DFT results

breaking of the Si-O bond in a cluster model of SiO2, Si(OH)2F-OSi(OH)3, by H3PO4 with H3O⁺ participation in the aqueous phase, 3 additional explicit water molecules, 1 M preassociated etchant, associative pathway
functional: LC-ωPBE-D3(BJ)/SMD//B3LYP-D4
remark: this method missed its lab check
Gibbs free energy of the reactant complex relative to the separated reactants at 25 °C: 1.7 kJ/mol
ΔG‡(TS1) vs. separated reactants (Si–O formation, 25 °C): 44.6 kJ/mol
Gibbs free energy of the first intermediate (adduct) relative to the separated reactants at 25 °C: 30.9 kJ/mol
TS2 free energy referenced to the free reactants (H-transfer step, T = 25 °C): 51.0 kJ/mol
G(INT2, adduct) − G(separated reactants) at 25 °C: 44.4 kJ/mol
ΔG(TS3, Si–O cleavage) vs. separated reactants at 25 °C: 46.6 kJ/mol

the aqueous cleavage of the Ge-H bond of Ge(SiH3)F2-H (a cluster model of SiGe) by F⁻, 3 further explicit waters, etchant at 1 mol/L, associative path
functional: PBE0-D3(BJ)/SMD//B3LYP-D4
remark: this method missed its lab check
Gibbs free energy of the reactant complex relative to the separated reactants at 25 °C: 38.1 kJ/mol
G_rel of the intermediate (adduct, 25 °C, separated reactants as reference): 11.5 kJ/mol
Gibbs energy of the second transition state relative to the separated reactants (Ge-O forms, Ge-H breaks and 3 H transfers, 25 °C): 131.2 kJ/mol
Gibbs energy ΔG of the post-reactive complex relative to the reactants at infinite separation (25 °C): -16.3 kJ/mol

aqueous cleavage of the Si-N bond of SiCl(OH)2-NHSiH3 (a cluster model of nitride with leftover Cl) by HF2⁻, 3 further explicit waters, etchant at 1 mol/L
functional: PBE0-D3(BJ)/SMD//B3LYP-D4
remark: this method missed its lab check
Gibbs free energy of the reactant complex relative to the separated reactants at 25 °C: 4.0 kJ/mol
Gibbs energy ΔG of the post-reactive complex relative to the reactants at infinite separation (25 °C): -42.8 kJ/mol

the aqueous cleavage of the Ge-F bond of Ge(OH)3-F by HCl, 3 further explicit waters, etchant at 1 mol/L, its parts already together, associative path
functional: DLPNO-CCSD(T)/CBS//B3LYP-D4 plus ωB97M-V/SMD solvation
remark: this method missed its lab check
Gibbs free energy of the reactant complex relative to the separated reactants at 25 °C: 14.3 kJ/mol
ΔG‡(TS1) vs. separated reactants (Ge–Cl formation, 25 °C): 21.6 kJ/mol
G_rel of the intermediate (adduct, 25 °C, separated reactants as reference): 14.5 kJ/mol
Gibbs free energy ΔG at 25 °C of the second transition state, in which the Ge–F bond breaks and H is transferred, referenced to infinitely separated reactants: 35.6 kJ/mol
Gibbs energy ΔG of the post-reactive complex relative to the reactants at infinite separation (25 °C): 9.8 kJ/mol

the aqueous cleavage of the Ge-H bond of Ge(SiH3)2F-H (a cluster model of SiGe) by HF, 3 further explicit waters, etchant at 1 mol/L, associative path
functional: ωB97M-V/SMD//B3LYP-D4
remark: this method missed its lab check
Gibbs free energy of the reactant complex relative to the separated reactants at 25 °C: 24.0 kJ/mol
G_rel of the intermediate (adduct, 25 °C, separated reactants as reference): 42.3 kJ/mol
Gibbs energy change from the separated reactants to transition state 2 (Ge–H bond scission accompanied by hydrogen transfer) at 25 °C: 122.7 kJ/mol
Gibbs energy ΔG of the post-reactive complex relative to the reactants at infinite separation (25 °C): -2.3 kJ/mol

Si-H bond breaking in SiH3-H (etchant: HF, solvent: water), 1 M etchant, 3 more waters treated explicitly, associative channel
functional: ωB97M-V/SMD//B3LYP-D4
remark: this method missed its lab check
Gibbs free energy of the reactant complex relative to the separated reactants at 25 °C: 25.3 kJ/mol
G_rel of the intermediate (adduct, 25 °C, separated reactants as reference): 83.5 kJ/mol
Gibbs energy ΔG of the post-reactive complex relative to the reactants at infinite separation (25 °C): -48.2 kJ/mol

SiF3-OGe(OH)3 + H2O (aqueous Si–O cleavage, SiGe oxide cluster model), 3 additional explicit water molecules, pure water, associative mechanism
functional: ωB97M-V/C-PCM//B3LYP-D4
remark: this method missed its lab check
Gibbs free energy of the reactant complex relative to the separated reactants at 25 °C: 11.9 kJ/mol
ΔG‡(TS1) vs. separated reactants (Si–O formation, 25 °C): 21.0 kJ/mol
Gibbs free energy of the first intermediate (adduct) relative to the separated reactants at 25 °C: 15.6 kJ/mol
TS2 free energy referenced to the free reactants (H-transfer step, T = 25 °C): 28.2 kJ/mol
G(INT2, adduct) − G(separated reactants) at 25 °C: 17.5 kJ/mol
G_rel of the 3rd TS (H transfer, T = 25 °C, zero at separated reactants): 27.3 kJ/mol

HF-facilitated reaction of water with SiCl2(OH)-Cl that breaks the Si–Cl bond in aqueous solution, 1 M etchant, 3 more waters treated explicitly, associative channel
functional: ωB97M-V/SMD//B3LYP-D4
remark: this method missed its lab check
Gibbs free energy of the reactant complex relative to the separated reactants at 25 °C: 27.0 kJ/mol
ΔG_TS1 referenced to the separate reactants (Si–O bond making and H transfer, T = 25 °C): 47.6 kJ/mol
Gibbs free energy of the first intermediate (adduct) relative to the separated reactants at 25 °C: 30.9 kJ/mol
ΔG(TS2, 2 H transfers) vs. separated reactants at 25 °C: 36.3 kJ/mol
G(INT2, adduct) − G(separated reactants) at 25 °C: 15.8 kJ/mol
Gibbs energy of the third activated complex (breaking of the Si-Cl bond and transfer of H) minus that of the separated reactants at 25 °C: 27.5 kJ/mol

Ge-Ge bond-breaking step in germanium etching by aqueous F⁻ (cluster model GeH2F-GeH3), explicit solvation by 3 extra waters, 1 molar etchant, direct channel, not via an adduct
functional: PBE0-D3(BJ)/SMD//B3LYP-D4
remark: this method missed its lab check
Gibbs free energy of the reactant complex relative to the separated reactants at 25 °C: 38.4 kJ/mol
Gibbs energy of the first transition state relative to the separated reactants (Ge-F forms, Ge-O forms and Ge-Ge breaks, 25 °C): 130.7 kJ/mol
ΔG of the intermediate vs. separated reactants (bond broken, new group bound to the center, 25 °C): 120.5 kJ/mol
TS2 free energy referenced to the free reactants (H-transfer step, T = 25 °C): 126.9 kJ/mol
Gibbs energy ΔG of the post-reactive complex relative to the reactants at infinite separation (25 °C): 27.3 kJ/mol

breaking of the Mo-O bond in a cluster model of MoO3, MoO2(OH)-OMoO2OH, by HF with H3O⁺ participation in the aqueous phase, 3 more waters included explicitly, 1 mol dm⁻³ etchant with its components already associated, metal first takes up the new ligand
functional: PBE0-D3(BJ)/SMD//B3LYP-D4
remark: this method missed its lab check; includes the metal's uptake of water; the metal may hold too few waters; forms with a further bridge, which can be much lower, were left out
Gibbs free energy of the reactant complex relative to the separated reactants at 25 °C: 22.8 kJ/mol
Gibbs energy change at 25 °C from the separated reactants to the first intermediate (bond uncleaved, metal bearing a new group other than water): 2.2 kJ/mol
TS2 free energy referenced to the free reactants (H-transfer step, T = 25 °C): 22.1 kJ/mol
Gibbs free energy of the second intermediate (bond intact, new non-water ligand on the metal) relative to the separated reactants at 25 °C: 24.1 kJ/mol
Gibbs energy ΔG of the post-reactive complex relative to the reactants at infinite separation (25 °C): 22.4 kJ/mol

H3O⁺-promoted hydrolysis of the Si–N bond of the Si3N4 model cluster Si(OH)3-NH2 in water, 1 M etchant, 6 more waters treated explicitly, associative channel
functional: r2SCAN-D4/SMD//B3LYP-D4
remark: this method missed its lab check
Gibbs free energy of the reactant complex relative to the separated reactants at 25 °C: -20.3 kJ/mol
ΔG‡(TS1) vs. separated reactants (Si–O formation, 25 °C): -0.5 kJ/mol
Gibbs free energy of the first intermediate (adduct) relative to the separated reactants at 25 °C: -21.6 kJ/mol
G(INT2, adduct) − G(separated reactants) at 25 °C: -19.9 kJ/mol
ΔG(TS3, Si–N cleavage) vs. separated reactants at 25 °C: -0.9 kJ/mol
Gibbs energy ΔG of the post-reactive complex relative to the reactants at infinite separation (25 °C): -85.8 kJ/mol

the aqueous cleavage of the Si-N bond of Si(OH)3-NH2 (a cluster model of silicon nitride) by water, 4 further explicit waters, in pure water, associative path
functional: DLPNO-CCSD(T)/CBS//B3LYP-D4 plus ωB97M-V/SMD solvation
remark: this method missed its lab check
Gibbs free energy of the reactant complex relative to the separated reactants at 25 °C: 13.9 kJ/mol
ΔG_TS1 referenced to the separate reactants (Si–O bond making and H transfer, T = 25 °C): 64.7 kJ/mol
Gibbs free energy of the first intermediate (adduct) relative to the separated reactants at 25 °C: 63.0 kJ/mol
G(INT2, adduct) − G(separated reactants) at 25 °C: -4.2 kJ/mol
ΔG(TS3, Si–N cleavage) vs. separated reactants at 25 °C: 8.5 kJ/mol
Gibbs energy ΔG of the post-reactive complex relative to the reactants at infinite separation (25 °C): -19.1 kJ/mol

cleavage of the Si–Si bond in the Si cluster model SiH2(OH)-Si(OH)3 by aqueous OH⁻, 1 M etchant, 3 more waters treated explicitly, associative channel
functional: ωB97M-V/C-PCM//B3LYP-D4
remark: this method missed its lab check
Gibbs free energy of the reactant complex relative to the separated reactants at 25 °C: -22.9 kJ/mol
Gibbs free energy of the first transition state (Si-O bond formation and 2 H transfers) relative to the separated reactants at 25 °C: 9.4 kJ/mol
Gibbs free energy of the first intermediate (adduct) relative to the separated reactants at 25 °C: -5.8 kJ/mol
ΔG‡ of TS2 (Si–Si scission, 25 °C) measured from the separated reactants: 23.4 kJ/mol
G(INT2) − G(separated reactants) at 25 °C (bond broken, new group on the center): -8.3 kJ/mol
G_rel of the 3rd TS (H transfer, T = 25 °C, zero at separated reactants): -5.0 kJ/mol

the aqueous cleavage of the Si-N bond of Si(OH)3-NH2 (a cluster model of silicon nitride) by OH⁻, 3 further explicit waters, etchant at 1 mol/L, associative path
functional: ωB97M-V/C-PCM//B3LYP-D4
remark: this method missed its lab check
Gibbs free energy of the reactant complex relative to the separated reactants at 25 °C: -6.5 kJ/mol
ΔG‡(TS1) vs. separated reactants (Si–O formation, 25 °C): 43.4 kJ/mol
Gibbs free energy of the first intermediate (adduct) relative to the separated reactants at 25 °C: 16.7 kJ/mol
TS2 free energy referenced to the free reactants (H-transfer step, T = 25 °C): 30.7 kJ/mol
G(INT2, adduct) − G(separated reactants) at 25 °C: 3.7 kJ/mol
G_rel of the 3rd TS (H transfer, T = 25 °C, zero at separated reactants): 15.5 kJ/mol

breaking of the Sc-O bond in a cluster model of Sc2O3, Sc(OH)F(H2O)-OSc(OH)2(H2O), by HF with H3O⁺ participation in the aqueous phase, 3 more waters included explicitly, 1 mol dm⁻³ etchant with its components already associated, metal first takes up the new ligand
functional: ωB97M-V/SMD//B3LYP-D4
remark: this method missed its lab check; includes the metal's uptake of water; the metal may hold too few waters; forms with a further bridge, which can be much lower, were left out
Gibbs free energy of the reactant complex relative to the separated reactants at 25 °C: -153.6 kJ/mol
ΔG‡(TS1) vs. separated reactants (Sc–F formation, 25 °C): -149.5 kJ/mol
G(intermediate) − G(separated reactants) at 25 °C (bond intact, new non-aqua ligand on the metal): -206.0 kJ/mol
Gibbs free energy of TS2 (Sc–O bond cleavage) relative to the separated reactants at 25 °C: -153.3 kJ/mol
Gibbs energy ΔG of the post-reactive complex relative to the reactants at infinite separation (25 °C): -189.1 kJ/mol

the aqueous cleavage of the Si-O bond of Si(OH)F2-OSiH3 (a cluster model of SiO2) by H2SO4, 3 further explicit waters, etchant at 1 mol/L, its parts already together, associative path
functional: r2SCAN-D4/SMD//B3LYP-D4
remark: this method missed its lab check
Gibbs free energy of the reactant complex relative to the separated reactants at 25 °C: 13.4 kJ/mol
ΔG‡(TS1) vs. separated reactants (Si–O formation, 25 °C): 39.4 kJ/mol
Gibbs free energy of the first intermediate (adduct) relative to the separated reactants at 25 °C: 35.9 kJ/mol
G(INT2, adduct) − G(separated reactants) at 25 °C: 62.5 kJ/mol
ΔG(TS3, Si–O cleavage) vs. separated reactants at 25 °C: 67.8 kJ/mol
Gibbs energy ΔG of the post-reactive complex relative to the reactants at infinite separation (25 °C): 37.7 kJ/mol

the aqueous cleavage of the Ge-Si bond of GeH2(SiH3)-SiH3 (a cluster model of SiGe) by HF with H3O⁺, 3 further explicit waters, etchant at 1 mol/L, its parts already together, direct path with no adduct
functional: PBE0-D3(BJ)/SMD//B3LYP-D4
remark: this method missed its lab check
Gibbs free energy of the reactant complex relative to the separated reactants at 25 °C: 29.6 kJ/mol
free energy of TS1 with respect to the isolated reactants at 25 °C (Ge–F bond forming, Ge–Si bond breaking, hydrogen transfer): 240.8 kJ/mol
ΔG of the intermediate vs. separated reactants (bond broken, new group bound to the center, 25 °C): 241.1 kJ/mol
TS2 free energy referenced to the free reactants (H-transfer step, T = 25 °C): 242.6 kJ/mol
Gibbs energy ΔG of the post-reactive complex relative to the reactants at infinite separation (25 °C): 33.6 kJ/mol

Si–O bond-breaking step in the wet etching of SiO2 (modeled by the Si(OH)2F-OSi(OH)3 cluster) by aqueous HF with acetic acid, 3 additional explicit water molecules, 1 M preassociated etchant, associative pathway
functional: r2SCAN-D4/SMD//B3LYP-D4
remark: this method missed its lab check
Gibbs free energy of the reactant complex relative to the separated reactants at 25 °C: -2.2 kJ/mol
ΔG‡(TS1) vs. separated reactants (Si–F formation, 25 °C): 17.9 kJ/mol
Gibbs free energy of the first intermediate (adduct) relative to the separated reactants at 25 °C: 6.0 kJ/mol
ΔG(TS2, 2 H transfers) vs. separated reactants at 25 °C: 22.3 kJ/mol
G(INT2, adduct) − G(separated reactants) at 25 °C: 24.7 kJ/mol
ΔG(TS3, Si–O cleavage) vs. separated reactants at 25 °C: 31.5 kJ/mol

Si-Cl bond breaking in SiCl(OH)2-Cl (etchant: HF, solvent: water), 1 M etchant, 3 more waters treated explicitly, associative channel
functional: ωB97M-V/C-PCM//B3LYP-D4
remark: this method missed its lab check
Gibbs free energy of the reactant complex relative to the separated reactants at 25 °C: 20.4 kJ/mol
Gibbs free energy of the first transition state (Si-F bond formation and 2 H transfers) relative to the separated reactants at 25 °C: 48.9 kJ/mol
G_rel of the intermediate (adduct, 25 °C, separated reactants as reference): -0.1 kJ/mol
Gibbs free energy of TS2 (Si–Cl bond cleavage) relative to the separated reactants at 25 °C: -0.5 kJ/mol
Gibbs energy ΔG of the post-reactive complex relative to the reactants at infinite separation (25 °C): -27.5 kJ/mol

In(OH)F(H2O)–NHIn(OH)2(H2O) + H3O⁺(aq) (In–N acid hydrolysis, InN cluster model), 1 M etchant, +3 explicit H2O, hydrolytic cleavage
functional: ωB97M-V/C-PCM//B3LYP-D4
remark: this method missed its lab check; includes the metal's uptake of water; the metal may hold too few waters; forms with a further bridge, which can be much lower, were left out
Gibbs free energy of the reactant complex relative to the separated reactants at 25 °C: -85.0 kJ/mol
Gibbs energy of the transition state relative to the separated reactants (In-N breaks and 2 H transfers, 25 °C): -4.0 kJ/mol
Gibbs energy ΔG of the post-reactive complex relative to the reactants at infinite separation (25 °C): -60.7 kJ/mol

oxidation of the Ge–Sn bond in the GeSn cluster model Ge(OH)3-SnH3 by H2O2 in aqueous solution, reactants plus 3 explicit H2O, etchant conc. 1 M, multistep oxidative route
functional: ωB97M-V/SMD//B3LYP-D4
remark: this method missed its lab check
Gibbs free energy of the reactant complex relative to the separated reactants at 25 °C: 22.2 kJ/mol
Gibbs free energy of the first transition state (Ge-O bond formation and 3 H transfers) relative to the separated reactants at 25 °C: 90.7 kJ/mol
G_rel of the intermediate (adduct, 25 °C, separated reactants as reference): 44.4 kJ/mol
Gibbs energy ΔG of the post-reactive complex relative to the reactants at infinite separation (25 °C): -339.7 kJ/mol

HF-aided reaction of liquid water with SiH(SiH3)2-F (a cluster model of silicon after a halogen etch) that breaks the Si-F bond, explicit solvation by 3 extra waters, 1 molar etchant, direct channel, not via an adduct
functional: PBE0-D3(BJ)/SMD//B3LYP-D4
remark: this method missed its lab check
Gibbs free energy of the reactant complex relative to the separated reactants at 25 °C: 29.2 kJ/mol
ΔG‡ relative to separated reactants (Si–O forming, Si–F breaking, 5 H transfers, 25 °C): 66.4 kJ/mol
Gibbs energy ΔG of the post-reactive complex relative to the reactants at infinite separation (25 °C): 37.7 kJ/mol

aqueous cleavage of the In-N bond of [In(OH)3-NH2]⁻ (a cluster model of InN in an alkali) by HF with H3O⁺, 3 more waters included explicitly, 1 mol dm⁻³ etchant with its components already associated, metal first takes up the new ligand
functional: ωB97M-V/SMD//B3LYP-D4
remark: this method missed its lab check; includes the metal's uptake of water; the metal may hold too few waters
Gibbs free energy of the reactant complex relative to the separated reactants at 25 °C: -171.3 kJ/mol
ΔG‡(TS1) vs. separated reactants (In–F formation, 25 °C): -143.2 kJ/mol
G(intermediate) − G(separated reactants) at 25 °C (bond intact, new non-aqua ligand on the metal): -177.4 kJ/mol
Gibbs free energy of TS2 (In–N bond cleavage) relative to the separated reactants at 25 °C: -130.4 kJ/mol
Gibbs energy ΔG of the post-reactive complex relative to the reactants at infinite separation (25 °C): -157.5 kJ/mol

W-O bond breaking by HF2⁻(aq) in WO3 modeled as a WO2(OH)-OWO2OH cluster, 3 extra explicit H2O, [etchant] = 1 M, incoming ligand coordinates to the metal first
functional: ωB97M-V/SMD//B3LYP-D4
remark: this method missed its lab check; includes the metal's uptake of water; the metal may hold too few waters; forms with a further bridge, which can be much lower, were left out
Gibbs free energy of the reactant complex relative to the separated reactants at 25 °C: -43.5 kJ/mol
Gibbs energy change at 25 °C from the separated reactants to the first intermediate (bond uncleaved, metal bearing a new group other than water): -34.3 kJ/mol
Gibbs free energy of TS2 (W–F bond formation with H transfer) relative to the separated reactants at 25 °C: -31.5 kJ/mol
Gibbs free energy of the second intermediate (bond intact, new non-water ligand on the metal) relative to the separated reactants at 25 °C: -74.9 kJ/mol
Gibbs energy ΔG of the post-reactive complex relative to the reactants at infinite separation (25 °C): -38.3 kJ/mol

Si-O bond breaking by NH2O⁻(aq) in SiO2 modeled as a SiF3-OSiH3 cluster, 1 M etchant, 3 more waters treated explicitly, associative channel
functional: ωB97M-V/C-PCM//B3LYP-D4
remark: this method missed its lab check
Gibbs free energy of the reactant complex relative to the separated reactants at 25 °C: 51.1 kJ/mol
Gibbs free energy of the first intermediate (adduct) relative to the separated reactants at 25 °C: -41.8 kJ/mol
Gibbs free energy of TS2 (Si–O bond formation with H transfer) relative to the separated reactants at 25 °C: -25.9 kJ/mol
G(INT2, adduct) − G(separated reactants) at 25 °C: -94.1 kJ/mol
ΔG(TS3, Si–N cleavage) vs. separated reactants at 25 °C: -65.8 kJ/mol
free energy of adduct intermediate IM3 with respect to the isolated reactants at 25 °C: -94.9 kJ/mol

NH3-mediated Ga–As bond hydrolysis in Ga(OH)2(H2O)–AsH2 (GaAs cluster model) in water, 1 M etchant, +3 explicit H2O, hydrolytic cleavage
functional: r2SCAN-D4/SMD//B3LYP-D4
remark: this method missed its lab check; includes the metal's uptake of water; the metal may hold too few waters
Gibbs free energy of the reactant complex relative to the separated reactants at 25 °C: -30.9 kJ/mol
Gibbs free energy of the first transition state (H transfer) relative to the separated reactants at 25 °C: 50.7 kJ/mol
Gibbs energy ΔG of the post-reactive complex relative to the reactants at infinite separation (25 °C): -22.0 kJ/mol

Ge-Si bond breaking by HF2⁻(aq) in SiGe modeled as a GeH(SiH3)F-SiH3 cluster, 1 M etchant, 3 more waters treated explicitly, associative channel
functional: LC-ωPBE-D3(BJ)/SMD//B3LYP-D4
remark: this method missed its lab check
Gibbs free energy of the reactant complex relative to the separated reactants at 25 °C: 24.0 kJ/mol
ΔG‡(TS1) vs. separated reactants (Ge–F formation, 25 °C): 39.8 kJ/mol
Gibbs free energy of the first intermediate (adduct) relative to the separated reactants at 25 °C: 20.6 kJ/mol
G(INT2) − G(separated reactants) at 25 °C (bond broken, new group on the center): 153.7 kJ/mol
ΔG‡(TS3) relative to separated reactants (Ge–F formation + 2 H transfers, 25 °C): 157.6 kJ/mol
Gibbs energy ΔG of the post-reactive complex relative to the reactants at infinite separation (25 °C): -6.3 kJ/mol

Si-N bond breaking by H2O (H3PO4-assisted, aqueous, Si3N4 cluster model Si(NH2)3-NHSiF3), 1 M etchant, 3 more waters treated explicitly, associative channel
functional: LC-ωPBE-D3(BJ)/SMD//B3LYP-D4
remark: this method missed its lab check
Gibbs free energy of the reactant complex relative to the separated reactants at 25 °C: -5.2 kJ/mol
ΔG‡(TS1) vs. separated reactants (Si–O formation, 25 °C): 9.1 kJ/mol
Gibbs free energy of the first intermediate (adduct) relative to the separated reactants at 25 °C: -12.7 kJ/mol
G(INT2, adduct) − G(separated reactants) at 25 °C: -15.7 kJ/mol
free energy of adduct intermediate IM3 with respect to the isolated reactants at 25 °C: -53.5 kJ/mol
free energy of the adduct INT4 relative to the isolated reactants at 25 °C: -9.3 kJ/mol

Si–H bond cleavage in the silicon cluster model Si(SiH3)3-H by HF2⁻ in aqueous solution, 1 M etchant, 3 more waters treated explicitly, associative channel
functional: LC-ωPBE-D3(BJ)/SMD//B3LYP-D4
remark: this method missed its lab check
Gibbs free energy of the reactant complex relative to the separated reactants at 25 °C: 28.4 kJ/mol
Gibbs free energy of the first transition state (Si-F bond formation and 2 H transfers) relative to the separated reactants at 25 °C: 77.8 kJ/mol
G_rel of the intermediate (adduct, 25 °C, separated reactants as reference): 72.7 kJ/mol
Gibbs energy change from the separated reactants to transition state 2 (Si–H bond scission accompanied by hydrogen transfer) at 25 °C: 89.1 kJ/mol
Gibbs energy ΔG of the post-reactive complex relative to the reactants at infinite separation (25 °C): -18.3 kJ/mol

Si-N bond breaking by H2O (NH3-assisted, aqueous, Si3N4 cluster model Si(NH2)3-NH2), 1 M etchant, 3 more waters treated explicitly, associative channel
functional: ωB97M-V/SMD//B3LYP-D4
remark: this method missed its lab check
Gibbs free energy of the reactant complex relative to the separated reactants at 25 °C: 18.0 kJ/mol
Gibbs free energy of the first intermediate (adduct) relative to the separated reactants at 25 °C: 70.6 kJ/mol
G(INT2, adduct) − G(separated reactants) at 25 °C: 1.7 kJ/mol
free energy of adduct intermediate IM3 with respect to the isolated reactants at 25 °C: 3.4 kJ/mol
ΔG(TS3, Si–N cleavage) vs. separated reactants at 25 °C: 3.5 kJ/mol
Gibbs energy ΔG of the post-reactive complex relative to the reactants at infinite separation (25 °C): -45.6 kJ/mol

aqueous cleavage of the Si-O bond of Si(OH)2-O in the ring Si(OH)2O(Si(OH)2O)2 (a cluster model of strained SiO2) by OH⁻, 1 M etchant, 3 more waters treated explicitly, associative channel
functional: LC-ωPBE-D3(BJ)/SMD//B3LYP-D4
remark: this method missed its lab check
Gibbs free energy of the reactant complex relative to the separated reactants at 25 °C: -31.5 kJ/mol
Gibbs free energy of the first transition state (Si-O bond formation and 2 H transfers) relative to the separated reactants at 25 °C: 22.3 kJ/mol
G_rel of the intermediate (adduct, 25 °C, separated reactants as reference): -9.9 kJ/mol
Gibbs free energy of TS2 (Si–O bond cleavage) relative to the separated reactants at 25 °C: 19.4 kJ/mol
Gibbs energy ΔG of the post-reactive complex relative to the reactants at infinite separation (25 °C): -20.6 kJ/mol

reaction in water in which HO2⁻ oxidizes the Ge–Si bond of Ge(OSiH3)(SiH3)2-SiH3 (a molecular model of SiGe underneath its native oxide), reactants plus 3 explicit H2O, etchant conc. 1 M, multistep oxidative route
functional: r2SCAN-D4/SMD//B3LYP-D4
remark: this method missed its lab check
Gibbs free energy of the reactant complex relative to the separated reactants at 25 °C: 16.7 kJ/mol
Gibbs free energy of the first intermediate (adduct) relative to the separated reactants at 25 °C: 2.2 kJ/mol
Gibbs energy of the second transition state relative to the separated reactants (Si-O forms and Ge-O breaks, 25 °C): 19.0 kJ/mol
Gibbs energy of the second intermediate relative to the separated reactants (with the bond whole, 25 °C): -0.2 kJ/mol
Gibbs energy of the third transition state relative to the separated reactants (Ge-O forms, Ge-Si breaks, O-O breaks and H transfer, 25 °C): -1.2 kJ/mol
Gibbs energy ΔG of the post-reactive complex relative to the reactants at infinite separation (25 °C): -433.5 kJ/mol